* Ga₂CuIr (P4/mmm): PBE (remark: doubtful: it includes the strain energy of another functional's geometry) formation energy from the elements -0.1 eV atom⁻¹